Calculated properties

orthorhombic C2H4N3O4PZn (space group Pca2_1, orthorhombic)
functional: r2SCAN+rVV10
single-crystal elastic constant C11: 51.2 GPa
single-crystal elastic constant C12: 24.5 GPa
single-crystal elastic constant C13: 28.2 GPa
single-crystal elastic constant C22: 86.7 GPa
single-crystal elastic constant C23: 24.9 GPa
single-crystal elastic constant C33: 36.8 GPa

monoclinic BiScS2 (space group P2/c, monoclinic)
functional: r2SCAN+rVV10
plasma energy: 4.18 eV
r.m.s. Fermi speed: 11.5 ×10⁵ m/s
resistivity–mean free path product (ρλ): 32.6 ×10⁻¹⁶ Ω m²
plasma frequency along the direction where it is lowest: 0.80 eV
maximum Drude plasma frequency: 5.33 eV
product of bulk resistivity and mean free path (ρ0λ) along the optimal axis: 20.3 ×10⁻¹⁶ Ω m²